Calculated properties

Crystal & Symmetry & Case & Theory & Remark & Result & experimental value \\
\hline
Zr$_{4}$Ir$_{2}$Co & R-3m & (0001)-plane biaxial strain: -2% & DFT (PBEsol) & - & mean atomic volume 18.6 Å³/atom & - \\
Ti$_{3}$Si$_{3}$CN$_{5}$ & P3m1 & - & MACE-MPA-0 (machine-learned potential) & - & formation energy per atom -0.85 eV/atom & - \\
tetramanganese nitride & Pm-3m & - & RPA@PBEsol & doubtful: it includes the strain energy of another functional's geometry & formation energy per atom -0.16 eV/atom & formation enthalpy = -128.53 kJ/mol (298 K) \\
TiV$_{2}$Mn & Fm-3m & - & DFT (r2SCAN) & doubtful: a missing or small moment may come from starting with too little spin, or none & elastic constant C$_{44}$ 26.08 GPa & - \\